Computed values

Crystal & Case & Theory & Remark & Segregation energy of germanium relative to the middle of the film, negative if favourable [eV per Ge] \\
\hline
vacuum-separated ZrO$_2$ (001) slab containing 6 cation planes and constructed from the antipolar orthorhombic structure (space group Pbca) & indexed on a 10.1 × 5.3 × 5.1 Å cell, bare, doped with 1 Ge for Zr per 53 Å² cell, dopants in the second cation layer & r2SCAN on r2SCAN+rVV10 geometries & the same calculation in r2SCAN+rVV10 missed its lab check & -0.743 \\